Calculated properties

r²SCAN with semicore states predicts that an O atom (bonded to 3 In at 2.11 to 2.13 Å) in amorphous mixed oxide of indium, gallium and zinc in the atomic proportions 3:1:1 (quenched structure 8, no defects) (remark: such values missed their lab check; a learned potential made the glass) has a ¹⁷O quadrupolar coupling constant C_Q of 4.88 MHz.

LAK on r²SCAN+rVV10 geometries gives 2H-WS2 (space group P63/mmc) with N replacing 1% of the S atoms (3.7×10²⁰ cm⁻³) (layered crystal in bulk form, neutral dopant superlattice, r2SCAN+rVV10 cell parameters of the undoped host, SOC excluded) (remark: the same calculation in HSE06 missed its lab check) an optical effective mass of the undoped host at the same hole concentration in the rigid-band approximation of 0.692 mₑ and an unscreened plasmon energy of the undoped host at matched hole density in the rigid-band approximation (RBA) of 0.856 eV.

ωB97X-D3(BJ) predicts that the gas-phase oxidative addition MoHCp(CO)2 + HI → MoH2CpI(CO)2 has a reaction entropy ΔSr (298 K, 1 bar) of -151.2 J/(mol K) and a zero-point vibrational energy contribution to the heat of reaction of 11.6 kJ mol⁻¹.

PBEsol (partly with r²SCAN force constants) + T-matrix and Boltzmann transport gives an Y atom occupying a Ga lattice site (Y_Ga) in rhombohedral GaInO4Zn [R3m] (ordered model, charge q = 0, n_def = 1×10²⁰ cm⁻³) (remark: the same calculation in r2SCAN missed its lab check; the real, disordered material conducts heat much less well) an average phonon-defect scattering rate at 2 THz due to force-constant changes only of 4.6 ns⁻¹.